DFT results

formula  space group  system  theory  result
CuPt-ordered GaAlAs₂  R3m, rhombohedral  -  hybrid DFT (HSE06)  E_form -0.53 eV atom⁻¹
TiFeGe  Pnma  elements: metals  DFT (r2SCAN)  lowest energy change on exchanging the positions of two dissimilar atoms 1.74 eV
CuTaW₃Mo₃S₁₄  R3, rhombohedral  -  r2SCAN+rVV10  magnetization M 0.00 μ_B/atom
PrOs₂ intermetallic  Ama2, orthorhombic  (110) face  r2SCAN+rVV10  specific surface energy 2.07 J m⁻²